First-principles data

[DFT (PBEsol)] Y4In3GaAl8 (I4/mmm): B_0 = 74 GPa
[HSE06 hybrid DFT] Cd6SSe4Te (Cm), neutral Cd vacancy (VCd) (site 2 of 6), relative to the pure elements, supercell of 36 atoms (remark: doubtful: it includes the strain energy of another functional's geometry): E_form = 4.16 eV
[r²SCAN+SOC] MoRh3Zn2 (P4/mmm): average volume per atom = 13.7 Å³ per atom
[r²SCAN-L] Au4SnGeSb2 (Imma) (remark: doubtful: it includes the strain energy of another functional's geometry): formation energy = 0.05 eV/atom
[r²SCAN+SOC] Zr5ScNbRh5 (P1), far configuration (remark: doubtful: it includes the strain energy of another functional's geometry): pair interaction energy (negative = attractive) = -0.123 eV
[r2SCAN meta-GGA] Hf3RhCo2 (P4/mmm), Al dopant on a Co site (AlCo), substituted fraction x = 1/8 (remark: doubtful): net spin magnetisation per cell = 9.255 μ_B, largest on-site spin moment = 1.556 μ_B
[r²SCAN+rVV10] Pb3S2Se (P4/mmm), Sb substituting for Pb (next to 5 S and 1 Se), 1 in 12 (remark: doubtful: it includes the strain energy of another functional's geometry): energy of substitution = 1.44 eV
[DFT-LDA] BeZnSe2(010) (Pmc21), 13.2 Å slab: calculated lowest direct bandgap = 2.190 eV
[DFT (PBEsol)] Al3GaSb3As (R3m): average volume per atom = 27.5 Å³ per atom
[vdW-DF2] Zr2N2O(110) (C2/m), 11.7 Å slab: VBM depth below vacuum = 5.31 eV
[r2SCAN meta-GGA] Fe5Co5PtNi (Imm2): near-Fermi-level density of states (DOS, window half-width ≈ 0.4 eV) = 0.474 states/eV per atom, spin polarization near E_F = -47.32 %, largest on-site spin moment = 3.236 μ_B
[r2SCAN meta-GGA] Nb5Mn4Ru (P4/mmm), Co dopant on a Ru site (CoRu), substituted fraction x = 1/4: near-Fermi-level density of states (DOS, window half-width ≈ 0.4 eV) = 0.455 states/eV per atom, spin polarization near E_F = 4.65 %, net spin magnetisation per cell = 2.03 μ_B, largest on-site spin moment = 1.704 μ_B
[MACE-MPA-0 (machine-learned potential)] CdSn5O6 (Pm), ultrathin sheet, 1L nanosheet (remark: doubtful: it includes the strain energy of another functional's geometry): formation energy = -1.27 eV/atom
[DFT (PBEsol)] Fe6Co (R-3), (11-20) surface, 5.2 Å film: near-Fermi-level density of states (DOS, window half-width ≈ 0.2 eV) = 1.080 states/eV per atom, spin polarization near E_F = -48.40 %, largest on-site spin moment = 2.791 μ_B
[DFT (PBEsol)] Ta3TiV6W2 (R3m): average volume per atom = 15.1 Å³ per atom
[HISS] EuAu2Ge2(100) (I4/mmm), 4.4 Å slab: calculated E_gap = 0.00 eV
[OFR2] Nb4Mn4Ru4Al3Ga (P-43m) (remark: doubtful: it includes the strain energy of another functional's geometry): formation energy = -0.39 eV/atom
[DFT-LDA] TaFeSi(100) (Pnma), 6.1 Å slab: calculated E_gap = 0.00 eV
[GAM] Ba4IrCuZn2(11-20) (P-6m2), 4.4 Å slab: vacuum work function = 2.52 eV
[MS1] MgCd2SnO4 (Amm2), neutral Cd-on-Mg antisite, 32-atom cell: calculated gap between the highest occupied and lowest unoccupied levels = 0.697 eV
[HSE06 hybrid DFT] BaLa4FeCu4O13 (P4/m), neutral La vacancy (VLa), supercell of 46 atoms: near-Fermi-level density of states (DOS, window half-width ≈ 0.4 eV) = 0.073 states/eV per atom, spin polarization near E_F = 99.57 %, net spin magnetisation per cell = 13 μ_B, largest on-site spin moment = 3.860 μ_B
[HSE06 hybrid DFT] SrIn2Bi(100) (Pmmn), 9.7 Å slab: calculated E_gap = 0.00 eV
[r2SCAN meta-GGA] TiHf2S6 (P-31m), sheet, 2 layers: electron affinity (EA) = 5.51 eV
[r2SCAN meta-GGA] gahnite (zinc aluminate), S dopant on an O site (SO), substituted fraction x = 1/16: energy of substitution = 4.91 eV
[r²SCAN+SOC] Ca2Pd2Cu4P5 (I4/mmm), neutral Ca vacancy (VCa), supercell of 26 atoms: near-Fermi-level density of states (DOS, window half-width ≈ 0.4 eV) = 0.335 states/eV per atom
[DFT (PBEsol)] Fe3Pt(0001) (R-3m), 3.4 Å slab: vacuum work function = 4.41 eV
[r2SCAN meta-GGA] ZrAuGe2 (P4/mmm), Li dopant on an Au site (LiAu), substituted fraction x = 1/8: energy of substitution = -0.34 eV
[HSE06 hybrid DFT] BaHfSe3(110) (Cmcm), 10.0 Å slab: calculated E_gap = 2.23 eV
[HSE06 hybrid DFT] ZrNb5N6 (P-6m2), neutral N vacancy (VN) (site 3 of 3), supercell of 48 atoms: near-Fermi-level density of states (DOS, window half-width ≈ 0.4 eV) = 0.230 states/eV per atom
[r2SCAN meta-GGA] MgBeSn2As4 (I-4): length of lattice vector a = 5.815 angstrom, unit-cell edge length c = 11.75 angstrom
[rMGGAC] Al2O3 (Pbcn), Cd substituting for Al, 1 in 16: net spin magnetisation per cell = 1.013 μ_B, largest on-site spin moment = 0.202 μ_B
[DFT (PBEsol)] GaAl4PSb4 (Cm), neutral Al vacancy (VAl) (next to 1 P and 3 Sb), relative to the pure elements, supercell of 30 atoms (remark: doubtful): E_form = 2.76 eV